{"compound": "Y2Os2O7", "space_group": "Fd-3m, #227", "method": "DFT (r2SCAN)", "ρ_calc [g cm⁻³]": 8.42, "energy relative to competing phases [meV/atom]": 33, "E_coh per atom [eV atom⁻¹]": 6.40}